LaH3 (Fm-3m): theory against experiment

Density
- lab: 5.26 g/cm³
- calculated, HSE06: 5.5 g/cm³
- calculated, r2SCAN: 5.45 g/cm³
- calculated, PBEsol: 5.664 g/cm³
- calculated, r2SCAN+rVV10: 5.5 g/cm³
- calculated, PBE: 5.46 g/cm³

Lattice constant a
- lab: 5.604 Å (cubic, 298 K, extrapolated from high temperature data)
- lab: 5.6 Å (BiF3 type (D03))
- calculated, r2SCAN: 5.564 Å
- calculated, PBE: 5.563 Å
- calculated, PBEsol: 5.501 Å